{"compound": "MgLaSi2 (magnesium lanthanum silicide)", "space_group": "I41/amd, No. 141", "system": "(110) face, film 7.6 angstroms in thickness", "method": "vdW-DF", "calculated E_gap [eV]": 0.0}
{"compound": "BiVO4 (bismuth vanadium oxide)", "space_group": "C2, No. 5", "system": "(100) face, film 12.6 angstroms in thickness", "method": "TASK", "calculated E_gap [eV]": 3.6}
{"compound": "Y2RhSi2 (yttrium rhodium silicide)", "space_group": "C2/m, No. 12", "system": "(010) face, film 6.3 angstroms in thickness", "method": "HSE06", "calculated E_gap [eV]": 0.0}
{"compound": "TaNbIn", "space_group": "I4mm", "system": "(100) surface, 3.5 Å film", "method": "r2SCAN+rVV10+SOC", "calculated E_gap [eV]": 0.0}
{"compound": "Y2PtAs2", "system": "(11-20) film, about 8 Å thick (on the ordered crystal's own axes), with Ni for the outermost Pt", "method": "HSE06", "calculated E_gap [eV]": 0.4}
{"compound": "AsCNbTi(11-20)", "space_group": "P-3m1, No. 164", "system": "film 4.9 angstroms in thickness", "method": "optB88-vdW", "calculated E_gap [eV]": 0.0}
{"compound": "O2S2SnSr2(010)", "space_group": "C2/m, No. 12", "system": "film 3.8 angstroms in thickness", "method": "HSE06", "calculated E_gap [eV]": 4.1}
{"compound": "YPt4Ge (yttrium platinum germanide)", "system": "(001) slab, ~14 Å thick, indexed on the ordered crystal's axes, outermost Y replaced by Lu", "method": "HISS", "calculated E_gap [eV]": 0.0}
{"compound": "La4CoBi2", "space_group": "Cmmm", "method": "PBEsol+DMFT", "calculated E_gap [eV]": 0.0}
{"compound": "ZrPd2In", "system": "(110) film, about 7 Å thick, with Ga for the outermost In", "method": "PBEsol", "calculated E_gap [eV]": 0.0}
{"compound": "Pt4Ag5", "space_group": "I4/mmm", "system": "(110) surface, 12.0 Å film", "method": "HSE06", "calculated E_gap [eV]": 0.0}
{"compound": "SrWO4 (strontium tungsten oxide)", "space_group": "P2/c, No. 13", "system": "(010) face, film 5.8 angstroms in thickness", "method": "HSE06", "calculated E_gap [eV]": 6.3}